Simulation summary

## Re_5 cluster on bare TaN(100) with a distorted cubic structure of the substrate, lowest flat-lying form
DFT-PBEsol results
remark: a soft, vacancy-free slab, unlike the real crystal; the flat form isn't level
shortest Re-Re distance within the cluster: 2.42 Å
shortest distance to a surface N atom: 1.99 Å
net Bader charge on the cluster: -0.47 e
net Hirshfeld spin moment on the cluster: 0.0 μB
adhesion energy against the free cluster frozen in this shape (positive if bound): 15.11 eV